Computed values

| crystal | space group | system | expt. | functional | remark | result |
|---|---|---|---|---|---|---|
| BaTiO3 | C2221 | Ru substituting for Ti (site 1 of 2), 1 in 6 | - | PBEsol | - | net spin moment of the cell 2 μB; largest spin moment on one atom 1.137 μB |
| ZnPSeS2 | C2/m | sheet, 2 layers | - | HISS+SOC | - | ionization energy 6.86 eV |
| BaMg$_2$AgGa | I4mm | - | - | HSE06 | - | density of states within about 0.4 eV of the Fermi level 0.542 states/eV per atom |
| LaBiO$_2$Se | P2$_1$/m | (010) surface, d$_{slab}$ = 4.1 Å | - | HSEsol+SOC | doubtful: it includes the strain energy of another functional's geometry | surface energy 0.51 J/m² |
| PbO$_2$ | Pnma | Pb-site Y, on 1 of 8 sublattice sites | - | r²SCAN | - | lattice constant a 8.034 Å; lattice constant b 3.559 Å; lattice constant c 5.644 Å; mean distance from the doped site to its 7 nearest neighbours 2.311 Å; change in volume per atom 0.894 % |
| ScBiS3 | P21/m | (100) surface, 6.1 Å film | - | HSE06 | - | surface energy 0.36 J/m² |
| Tl6SI4 | P4/mnc | Te substituting for I, 1 in 16 | undoped Tl6SI4 (P4/mnc): band gap 2.04 eV | HSE06+SOC | doubtful: the moment doesn't fit the electron count, so bands are partly filled on this k-mesh | calculated widest gap near the Fermi level 1.315 eV; net spin moment of the cell 0.881 μB; largest spin moment on one atom 0.290 μB; largest orbital moment on one atom, in size 0.099 μB |
| La$_2$Cu$_3$Al | P6$_3$/mmc | (10$\bar{1}$0) surface, d$_{slab}$ = 4.8 Å | - | vdW-DF3-opt1 | - | work function 2.70 eV |